Pd4/MoS2 monolayer, freestanding, with 1 in 16 top S atoms vacant, most stable isomer lying flat on the surface; r2SCAN+rVV10 (remark: the flat form isn't level); shortest Pd-Pd bond length in the cluster: 2.67 Å; minimum distance to surface S atoms: 2.21 Å; Bader net charge on the supported cluster (positive = electron-deficient): 0.11 e; μ_spin(cluster), Hirshfeld: 0.0 μB; cluster/support interaction energy with the isolated cluster kept at its adsorbed geometry (positive for attraction): 7.38 eV
wurtzite GaN (P63mc), Mn on Ga's site next to interstitial F, charge -1, spin 2, about Cs symmetry, nucleus: N with 1 Mn at 1.95 Å and 3 Ga at 1.95 to 1.96 Å, 1.95 Å from the atom with the most spin; r2SCAN on HSE06 geometries (remark: in a test radical the isotropic part was over 25% off the all-electron value); a_iso(¹⁴N): -2.09 MHz; ¹⁴N dipolar HFCC A_dip (A∥ = A_iso + 2A_dip): -0.69 MHz
unsupported (100) slab of rutile SnO2 (space group P42/mnm) containing 6 cation layers, 2×1 periodicity, peroxide formed by adding 1 O to each face per 30 Å² cell; r2SCAN+rVV10 (remark: not checked against measurements); percentage change from bulk in the separation of cation layers 1 and 2 (labelled from the surface inwards, mean of upper and lower faces): 0.9 %; percentage change from bulk in the separation of cation layers 2 and 3 (labelled from the surface inwards, mean of upper and lower faces): 0.1 %; percentage change from bulk in the separation of cation layers 3 and 4 (labelled from the surface inwards, mean of upper and lower faces): 0.1 %
m-hafnium(IV) oxide, Be dopant on a Hf site (Be(Hf)), charge -1, spin 1/2, about C1 symmetry, nucleus: Hf with 7 O at 2.03 to 2.20 Å, 2.19 Å from the atom with the most spin; hybrid DFT (HSE06) (remark: this charge is never the stable one; the isotropic part lacks core polarization); ¹⁷⁷Hf HFC principal value Aii (lowest in magnitude): -21.2 MHz; ¹⁷⁷Hf principal hyperfine coupling constant (middle by magnitude): -22.7 MHz; principal component of A(¹⁷⁷Hf) with the largest absolute value: -24.3 MHz
an isolated pair of neutral La and Pb atoms, lowest electronic state found, classical scattering by the repulsive part of the potential, La striking Pb at rest, by laboratory energy; scalar-relativistic r2SCAN (remark: not checked against measurements); nuclear stopping cross-section Sn(E) at E = 167 eV: 519 eV Å²; nuclear stopping cross-section Sn(E) at E = 501 eV: 989 eV Å²; nuclear stopping cross-section Sn(E) at E = 1670 eV: 1900 eV Å²; nuclear stopping cross-section Sn(E) at E = 5011 eV: 3190 eV Å²
outward migration of sulfur at Ir(111), 1.7 S atoms/nm², from the lowest-energy site at a depth of 2.15–4.3 Å to the lowest-energy site within 2.15 Å below the surface; rev-vdW-DF2 (remark: not checked against measurements; a host atom moved far off its site; the saddle leads to a state with a displaced host atom; not the effective barrier, as the route passes a lower minimum that would trap the atom); energy of the saddle point relative to the starting site, without zero-point energy: 0.30 eV
phosphorus diffusion along the CSL heterointerface of Rh(111) and N-terminated TaN(0001) in the WC structure, 16:13 coincidence cell, rotation angle 13.9°, TaN strained by 1.5% and 1.5%; DFT (r2SCAN) (remark: this method missed its lab check; an idealized interface); Q along [-101] (formation + migration): 1.32 eV; Q along [1-21] (formation + migration): 1.32 eV; change in diffusion activation energy from bulk to boundary (direction of lowest activation energy): -0.75 eV; segregation-corrected activation energy difference, Qgb + E_seg − Q_bulk (easiest direction): -1.69 eV
a Ge dangling bond (backed by two Si and one Ge) near the interface of SiO2 on relaxed Si0.25Ge0.75(001), 0.9 Å into the Si0.25Ge0.75 from interface 1, total charge 0, reaction: Ge-H + H′2 → Ge-H′ + HH′; RPBE (remark: one path at one site in one model; the products have a lower arrangement; the same calculation in HSE06 missed its lab check); activation energy of the reverse reaction: 2.12 eV; energy of the final state relative to the initial state: 0.83 eV
bare rutile TiO2(110), ordered monolayer of C6H6O (R-OH → RO* + H*, R = phenyl, H* on a surface anion), 3.49 molecules per nm², 2 per cell; optB88-vdW on rev-vdW-DF2 geometries (remark: not checked against measurements; sensitive to the slab's thickness); ΔE_rxn per molecule (vs uncoated surface + gas, negative if favourable): -1.63 eV
the reaction Al(N(CH3)2)2(Cp)* → Al(N(CH3)2)(Cp)* + N(CH3)2* on Al/Ir-terminated IrAl(110); harmonic transition-state theory on rev-vdW-DF2 (remark: this method missed its lab check on barriers; an adsorbate's ring lies on the surface, and has nearly left its metal); log10 of the forward rate constant in s⁻¹ at 200 °C: 1.8; log10 of the forward rate constant in s⁻¹ at 300 °C: 3.8; log10 of the forward rate constant in s⁻¹ at 400 °C: 5.2; base-10 logarithm of the per-site reverse rate constant in s⁻¹ at 300 °C and unit coverages: 3.5
polar orthorhombic (Pca21) ZrO2 with Y on 6.25% of the cation sites and Cl on 3.12% of the anion sites, fully relaxed, single Zr30Y2O62Cl2 SQS; r2SCAN+rVV10; one third of the trace of the static dielectric tensor at fixed strain: 25.9; static dielectric constant along the long a axis at fixed strain: 22.2; ε22(0), electronic plus ionic, at fixed strain: 27.2; polar-axis (c) static dielectric constant, strain-clamped: 28.2
*HCHO → *CH2 + *O on PF3*-precovered Mo(110), 3.6 PF3* nm⁻², slab cell with a surface area of 1.12 nm²; optB88-vdW//rev-vdW-DF2 (remark: the same calculation in rev-vdW-DF2 missed its lab check on clean surfaces' barriers); energy barrier for the surface reaction from the adsorbed initial state: 0.43 eV; reverse reaction barrier with respect to separately adsorbed products: 1.99 eV; transition-state destabilisation relative to the clean surface, both energies referenced to the gas (positive = less stable): -0.05 eV
nitrogen adatom on a single layer of WSi2N4 in vacuum, with no substrate; r2SCAN+rVV10 (remark: an unsure charge correction; such values missed their lab check); (-2/-1) level relative to the valence band maximum: 2.46 eV; (-2/-1) level's depth below the conduction band minimum: -0.22 eV; defect level ε(-1/-2) with respect to the vacuum level: -2.75 eV
β-gallium sesquioxide (C2/m), Sn dopant on a Ga site adjacent to H in an interstitial position (Sn(Ga)–H(i)), charge 0, on the Ga site with 6 O at 1.94 to 2.07 Å, atom: O with 2 Ga at 1.86 Å and 1 Sn at 2.03 Å, 2.0 Å from the defect; PBEsol ΔSCF on r2SCAN geometries (remark: such values missed their lab check); O 1s core-level shift relative to the same site in the perfect crystal: 0.35 eV; O 1s core-level binding energy shift relative to the average over O sites in the perfect crystal: 0.46 eV
A-type lanthanum sesquioxide, Au dopant on a La site (Au(La)); r2SCAN with HSE06 band edges (remark: a further charge may be stable); lowest value of q among the stable charge states: -4 e
cubic gallium monoarsenide, Mo in an interstitial position (Mo(i)), total magnetization (μB): 1 for q = +1, 0 for q = 0; hybrid DFT (HSE06); generalised configuration coordinate offset ΔQ between the +1 and 0 charge states: 2.55 amu^½ Å; maximum atomic displacement between charge states +1 and 0: 0.14 Å
amorphous Ga-Zn oxide (Ga:Zn = 1:5), Zn atom (bonded to 4 O; 3.69 Å from the defect) at an O vacancy (charge +2; the missing O was bonded to 4 Zn; nearest metals Zn at 2.1 Å, Zn at 2.6 Å, Zn at 2.7 Å, Zn at 2.8 Å and Zn at 3.4 Å); HSE06 on r2SCAN geometries (remark: such values missed their lab check; a learned potential made the glass); ⁶⁷Zn NMR quadrupolar coupling parameter C_Q: -19.6 MHz
amorphous InGaZnO4 with 6.9 OH per nm², band of the rock of CH3 bonded to Si (the highest in wavenumber of 3 such; 2 modes per cell) at the reacting site before the step O-H* + O-SiMe2(NMe2)* → (O)2SiMe2* + HNMe2 (earlier: SiMe2(NMe2)2 binds at O-H and loses NMe2 as HNMe2), 1.2 nm² cell; DFT-PBEsol (remark: such values missed their lab check in r2SCAN+rVV10; one small patch, and a learned potential made the glass); intensity-weighted mean harmonic frequency: 814 1/cm
the aqueous cleavage of the Si-O bond of SiF3-OZr(OH)3 (a cluster model of a silicate of Zr) by water, 3 further explicit waters, in pure water, associative path; ωB97M-V/SMD//B3LYP-D4 (remark: this method missed its lab check; the metal has fewer neighbors than in many solids, so may react far more easily than its film; the metal may hold too few waters; forms with a further bridge, which can be much lower, were left out); gas-phase electronic contribution to the activation free energy at 25 °C: -23.8 kJ/mol; continuum solvation contribution to the Gibbs energy of activation at 25 °C: 72.5 kJ/mol; zero-point correction to the Gibbs free energy barrier at 25 °C: -5.8 kJ/mol; thermal enthalpy part of the Gibbs energy barrier at 25 °C: -5.4 kJ/mol; activation entropy term −TΔS‡ at 25 °C: 11.1 kJ/mol
pristine AlAs(110), reaction As(CH3)3(g) → As(CH3)2* + CH3* (dissociative adsorption; As(CH3)2 goes to the As atom and CH3 to the Al atom) at two bonded surface atoms (bare Al and bare As), A_cell = 1.36 nm²; transition-state theory on RPBE//r2SCAN+rVV10 (remark: r2SCAN+rVV10 missed its lab check on barriers); log10 of the reaction rate per free site (s⁻¹) from the gas phase at 1 Torr and 400 °C: -10.9; log10 of the reaction rate per free site (s⁻¹) from the gas phase at 1 Torr and 550 °C: -8.6; log10 of the reaction rate per free site (s⁻¹) from the gas phase at 1 Torr and 700 °C: -7.0; log10(k/s⁻¹) from the adsorbed state at 400 °C: -1.2; log10(k/s⁻¹) from the adsorbed state at 550 °C: 1.4; log10(k/s⁻¹) from the adsorbed state at 700 °C: 3.3
the reaction Ti(N(CH3)2)3Cp(g) + 2 SiH3N(CH3)2(g) → TiSi2(s) + CpH(g) + 3 HN(CH3)2(g) + 2 CH3NCH2(g) + 2 H2(g); ωB97M-V with measured sublimation enthalpies and rev-vdW-DF2's formation energy of the solid (remark: this method missed its lab check); enthalpy of reaction at 298 K: 2.43 eV
4H-carborundum (P63mc), Be dopant on a Si site adjacent to a N dopant on a C site (Be(Si)–N(C)), charge-state-specific ground-state geometry; DD-r2SCAN (remark: not checked against measurements); relaxation volume in charge state -1 with the Fermi level at the valence band maximum: -3.6 Å³; relaxation volume (charge state -1, electron reservoir at the CBM): -4.1 Å³; biaxial strain coefficient of the formation energy ((001) plane, tensile strain positive) in charge state -1, Fermi energy at the valence-band maximum: 148 meV/%; first derivative of the defect formation energy with respect to tensile strain, [100] uniaxial stress, q = -1, Fermi level pinned at the top of the valence band: 59 meV/%
amorphous Al2O3 with an unpassivated surface, ligand transfer O* + TiF4 → O-TiF3* + F*, which hands F to a top Al atom (originally bonded to 3 O), 1.11 nm² slab cell; r2SCAN+rVV10 (remark: one patch of a glass that a learned potential made); zero-point correction to the activation barrier from the adsorbed state: -0.02 eV; zero-point correction to the apparent activation barrier, measured from the separated reactants: 0.03 eV; zero-point correction to the adsorption energy before reaction: 0.05 eV
amorphous oxide of Ga and Zn in the atomic ratio 5:1, O atom (bonded to 2 Ga and 1 Zn; 3.28 Å from the defect) at an O vacancy holding one H (charge -1; as H on metal; the missing O was bonded to 3 Ga; nearest metals Ga at 1.8 Å, Ga at 1.8 Å, Ga at 1.9 Å, Zn at 3.6 Å and Ga at 3.6 Å); LAK on r2SCAN geometries (remark: such values missed their lab check; a learned potential made the glass; metals trap two of the electrons); ¹⁷O C_Q: 4.08 MHz